With r2SCAN-D4/SMD//B3LYP-D4, we obtain for the cleavage of the Al–N bond by H<sub>3</sub>PO<sub>4</sub> in water for the AlF<sub>2</sub>(H<sub>2</sub>O)-NHAl(OH)<sub>2</sub>(H<sub>2</sub>O) cluster model of AlN (with 3 extra explicit water molecules and 1 M etchant, route where the new group first attaches to the metal) (remark: this method missed its lab check; no saddle was found, so a constrained structure stands in for it; includes the metal's uptake of water; the metal may hold too few waters; forms with a further bridge, which can be much lower, were left out) a ΔG(isolated reactants → transition state 2) for cleavage of the Al–N bond at 25 °C of -3.8 kJ/mol.
With ωB97M-V/SMD//B3LYP-D4, we obtain for the cleavage of the Ge–O bond by H<sub>3</sub>PO<sub>4</sub> in water for the Ge(OH)-OGeOH cluster model of GeO (3 additional explicit water molecules, 1 M etchant, associative mechanism) (remark: this method missed its lab check; in ωB97M-V/SMD it lies below a neighboring minimum, so is no barrier from that side) a Gibbs free energy change from the isolated reactants to the second transition state (hydrogen transfer) at 25 °C of -14.0 kJ/mol.
Calculations on the wet-etch step in which aqueous HF<sub>2</sub>⁻ breaks the Ta-O bond of the Ta<sub>2</sub>O<sub>5</sub> cluster model TaO(OH)<sub>2</sub>-OTaO(OH)<sub>2</sub> (no added explicit waters, c(etchant) = 1 mol dm⁻³, path starting with coordination of the new group to the metal) with ωB97M-V/SMD//B3LYP-D4 (remark: this method missed its lab check; in ωB97M-V/SMD it lies below a neighboring minimum, so is no barrier from that side; includes the metal's uptake of water; the metal may hold too few waters; with so few waters the separated reactants lie too high, so the etchant seems too reactive; forms with a further bridge, which can be much lower, were left out) yield a relative Gibbs energy of TS2 (Ta-F formation and H transfer, 25 °C, separated reactants = 0) of -51.2 kJ/mol.
Calculations on peracetic acid oxidation of the Si-H bond of SiH(OH)<sub>2</sub>-H in water (stepwise oxidative pathway, 1 M etchant, 3 added explicit waters) with r2SCAN-D4/SMD//B3LYP-D4 (remark: this method missed its lab check; in ωB97M-V/SMD it lies below a neighboring minimum, so is no barrier from that side) yield a free energy of the second transition state (2 hydrogen transfers) with respect to the isolated reactants at 25 °C of 44.5 kJ/mol.
With LC-ωPBE-D3(BJ)/SMD//B3LYP-D4, we obtain for the aqueous cleavage of the Si-O bond of Si(C6H5)(OH)2-OSiH3 (a cluster model of a low-k film or a silane's monolayer) by HF (3 further explicit waters, etchant at 1 mol/L, associative path) (remark: this method missed its lab check; in ωB97M-V/SMD it lies below a neighboring minimum, so is no barrier from that side) a Gibbs free energy change from the isolated reactants to the second transition state (hydrogen transfer) at 25 °C of 38.8 kJ/mol.
With LC-ωPBE-D3(BJ)/SMD//B3LYP-D4, we obtain for the cleavage of the In–P bond by HF in water for the InCl<sub>2</sub>(H<sub>2</sub>O)-PH<sub>2</sub> cluster model of InP (with 3 extra explicit water molecules and 1 M etchant, route where the new group first attaches to the metal) (remark: this method missed its lab check; no saddle was found, so a constrained structure stands in for it; includes the metal's uptake of water; the metal may hold too few waters) a ΔG of TS2 vs. separated reactants (In–F formation, 25 °C) of 35.4 kJ/mol.
With PBE0-D3(BJ)/SMD//B3LYP-D4, we obtain for the cleavage of the Si–N bond by HF in water for the SiF<sub>3</sub>-N(CH<sub>3</sub>)<sub>2</sub> cluster model of SiCN (3 additional explicit water molecules, 1 M etchant, associative mechanism) (remark: this method missed its lab check; in ωB97M-V/SMD it lies below a neighboring minimum, so is no barrier from that side) a free energy of the second transition state (2 hydrogen transfers) with respect to the isolated reactants at 25 °C of 9.3 kJ/mol.
With PBE0-D3(BJ)/SMD//B3LYP-D4, we obtain for the rupture of the Si–Br bond of the post-halogen-etch silicon model cluster SiH<sub>2</sub>(SiH<sub>3</sub>)–Br by HF(aq) (3 additional explicit water molecules, 1 M etchant, associative mechanism) (remark: this method missed its lab check; no saddle was found, so a constrained structure stands in for it) a ΔG(isolated reactants → transition state 2) for cleavage of the Si–Br bond at 25 °C of 4.7 kJ/mol.